DFT results

crystal & space group & system & functional & remark & result & expt. \\
\hline
C1 Ga1 Ir3 & #221 & - & MACE-MPA-0 (machine-learned potential) & - & heat of formation 0.2 eV atom⁻¹ & - \\
Cl6 Ir1 Li1 Rb1 & #149 & on the lattice of CsLiIrCl6 & GGA-PBEsol & - & DOS within ~0.2 eV of EF 0.766 states/eV per atom; spin polarization near the Fermi level -74.72 %; largest on-site spin moment 0.555 μ_B & - \\
Ag1 Al1 Co1 & #156 & - & r²SCAN & - & magnetization M 0.6 μB per atom & - \\
Sc4 Se3 Sn1 & #65 & -0.75% biaxial strain in the (010) plane & HSE & - & calculated band gap 0.0 eV & - \\
Co3 Ni2 Ti1 & #38 & - & GGA-PBEsol & - & magnetization M 0.6 μB per atom & - \\
ordered Ta0.5Nb0.5Mo & #47 & -3% biaxial strain in the (010) plane, other dimensions held & GGA-PBEsol & without LO-TO splitting & top zone-centre optical mode 286 1/cm & - \\
Hf2 Nb1 Te6 & #162 & P-31m order with 33% unlike pairs & r2SCAN+D3(BJ) & - & mass per unit volume 7.689 g/cc; mean NN distance 2.845 Å; unit cell dimension a 6.695 Å; c-axis lattice parameter 13.53 Å & - \\
In2 N3 P3 Sb4 & #156 & - & HSE & doubtful: it includes the strain energy of another functional's geometry & heat of formation 0.5 eV atom⁻¹ & - \\
alpha-cobalt & #194 & -1.6% uniaxial strain along [1-100] & GGA-PBEsol & - & magnetization M 1.5 μB per atom & unstrained Co (P63/mmc): saturation moment per atom = 1.72 μB (bulk) \\
diplatinum silicide & #194 & - & GGA-PBEsol & - & heat of formation -0.5 eV atom⁻¹ & Pt2Si (I4/mmm): formation enthalpy = -213.4 kJ/mol \\
beta-cristobalite silica & #122 & +6.75% shear strain between [100] and [001] & HSE & doubtful & orientationally averaged effective hole mass (harmonic average) 1.771 m_e & - \\
chloranil (C6Cl4O2) & - & -1.5% biaxial strain in the (001) plane & GW (G0W0 from r2SCAN) & - & calculated direct gap Eg,dir 4.198 eV & - \\
Ca1 N1 Pt1 & #131 & on the lattice of BaPtN & GGA-PBEsol & - & bulk modulus 54 GPa & - \\
carbon disulfide & #62 & at 1 GPa & HSE06+D3 & - & longest S–neighbour distance in the first coordination sphere 1.541 Å; volume change -15.50 % & - \\
Ba1 Ge1 O6 Os1 & #149 & +2.4% shear strain between [1-100] and [11-20] & MS-B86bl & - & E_strain 1.458 meV per atom; shearing stress 1.307 GPa & - \\
ordered Si0.75Ge0.25C & #38 & - & HSE & - & V/N 11 Å³/atom & - \\
Al1 Ge1 O5 Y1 & #55 & +4.5% biaxial strain in the (010) plane, other dimensions held & r²SCAN & - & mean NN distance 1.929 Å; shortest bond length from Y to its first coordination sphere 2.275 Å; longest Y–neighbour distance in the first coordination sphere 2.675 Å & - \\
Al1 Ni2 & #139 & - & HSE & - & DOS within ~0.2 eV of EF 0.358 states/eV per atom; average band velocity magnitude at EF 6.255 10⁵ m/s & - \\
Zr4SnS10 & C2/m & - & PET-OMAD-S+D3(BJ) (machine-learned potential) & - & lowest zone-center optical phonon frequency (negative if imaginary) 46.87 1/cm & - \\
Hg2Cd6S7Se & P3m1 & +2% biaxial strain in the (11-20) plane, other dimensions held & PET-OMAD-S (machine-learned potential) & - & E_strain 7.781 meV per atom; average in-plane stress (σxx + σyy)/2 (tensile > 0) 2.374 GPa & - \\
K6 O1 Se2 & #164 & +1.5% shear strain between [1-100] and [0001] & HSE06+BSE & - & binding energy of the lowest Q = 0 exciton 0.684 eV; lowest bright exciton energy 2.009 eV & - \\
Al4 As3 In2 N3 & #156 & on the lattice of Ga2Al4N3As3 & TM & - & calculated band gap 0.0 eV & - \\
Al3 Co2 Ta1 & #123 & - & GGA-PBEsol & without LO-TO splitting & top zone-centre optical mode 394 1/cm & - \\
Cd4S2SeTe & P-4m2 & - & r²SCAN & - & heat of formation -0.7 eV atom⁻¹ & - \\
Cu4 Mo1 Nb5 & #123 & - & GGA-PBEsol & - & DOS within ~0.2 eV of EF 0.767 states/eV per atom & - \\
Cs2 I6 Li1 Y1 & #225 & +2% uniaxial strain along [110], other dimensions held & TASK & - & calculated band gap 4.4 eV & - \\
As1 Au1 Sr1 & #187 & +1.6% biaxial strain in the (0001) plane & LDA & - & V/N 24 Å³/atom & - \\
cadmium hafnate & #148 & - & r²SCAN & - & V/N 13 Å³/atom & - \\
Al1 Cr1 Ni2 & #131 & - & r²SCAN & - & magnetization M 1.1 μB per atom & - \\
Ga2 Ge1 N1 & #194 & at 9 GPa & GGA-PBEsol & - & DOS within ~0.2 eV of EF 0.320 states/eV per atom & - \\
Al1 Nb2 & #139 & - & PBEsol+DMFT & - & maximum long-time d-shell magnetic moment in the paramagnetic phase 0.153 μ_B; largest unscreened (instantaneous) d-shell local moment 1.748 μ_B; quasiparticle mass enhancement 1/Z 1.118 & - \\
Cr3 Fe3 Ge2 & #155 & - & PBEsol+SOC & - & magnetization M 0.4 μB per atom & - \\